Simulation summary

orthorhombic Hf3GeO (Cmcm) was studied in PBEsol, where its DOS within ~0.2 eV of E_F equals 0.313 states/eV per atom.

monoclinic C6H10Se6 (C2) (at p = 6 GPa) was studied in r²SCAN+D3(BJ), where its theoretical density equals 3.685 g/cm^3, its mean nearest-neighbour distance equals 1.337 Å and its d_avg (Se site to first-shell neighbours) equals 1.785 Å.

Within r2SCAN, L12 Ni3Sn (Pm-3m) (+2.4% uniaxial strain parallel to [001]) is found to have a mean Fermi speed of 1.550 10⁵ m/s, a total energy per atom referenced to zero strain of 3.594 meV/atom and an axial stress under uniaxial loading (tensile positive) of 4.115 GPa.

Within TM, tetragonal Co4Ga (I4/m) (remark: doubtful: it includes the strain energy of another functional's geometry) is found to have a formation energy per atom of -0.10 eV atom⁻¹.

orthorhombic In3S (Imm2) was studied in r2SCAN, where its theoretical density equals 5.878 g/cm^3, its mean nearest-neighbour distance equals 2.665 Å, its b equals 10.76 Å and its ⟨d_NN⟩ (S site, 10-fold coordination) equals 3.360 Å.

Fe4Co8In3Ga (Pm-3m) was studied in r2SCAN, where its formation energy per atom equals -0.05 eV atom⁻¹.

hexagonal Ti2MoRuN4 (P-6m2) was studied in SevenNet-l3i5 (machine-learned potential), where its formation energy per atom equals -0.74 eV atom⁻¹.

orthorhombic MgCd3S3Se (Pmmm) ((100) biaxial strain, ε = +0.75%) was studied in HSE06, where its longest S–neighbour distance in the first coordination sphere equals 2.773 Å and its strain component in the direction normal to (100) equals -0.574 %.

Within LDA, trigonal Mg2Hg6S5Se3 (P3m1) (remark: doubtful: it includes the strain energy of another functional's geometry) is found to have a formation energy per atom of -0.53 eV atom⁻¹.

triclinic Hf4Mn2Fe3Co3 (P-1) was studied in PBEsol, where its formation energy per atom equals -0.35 eV atom⁻¹.

Within PBEsol, orthorhombic BaCu2O3 (Cmmm) ((001) biaxial strain, ε = -1%) is found to have a volume per atom of 14.7 Å³/atom.

Within r2SCAN, NbAg2 (P6/mmm) is found to have a DOS within ~0.2 eV of E_F of 0.287 states/eV per atom and a mean Fermi speed of 5.184 10⁵ m/s.